Calculated properties

amorphous SiO₂ surface carrying 4.1 × 10¹⁴ OH/cm², band of the bend of OH bonded to Si (mixed with the motion of the slab's own bonds; the 3rd highest in wavenumber of 3 such; one mode per cell) at the reacting site after the step O-H* + O-MoCl4* → (O)2MoCl3* + HCl (earlier: MoCl5 binds at O-H and loses Cl as HCl), 1.5 nm² per periodic cell
functional: PBEsol
remark: such values missed their lab check in r2SCAN+rVV10; one small patch, and a learned potential made the glass; another conformer than in r2SCAN+rVV10; the product may have lower forms
harmonic wavenumber: 870 cm-1